Computed values

RPBE//r²SCAN+rVV10 predicts that the reaction H* + H* → H2(g) (recombinative desorption) at neighbouring atoms of two dimers in one row (Ge-H and Ge-H) on otherwise clean Ge0.875Sn0.125(001)-2×1, strained to the lattice of Ge (−1.9%) (2.56 nm² cell) (remark: r2SCAN+rVV10 missed its lab check on barriers; a state with two lone dangling bonds may have a lower, spin-polarized form; one random arrangement of the alloy) has an activation energy of 1.12 eV and a reverse barrier from the adsorbed products of 0.56 eV.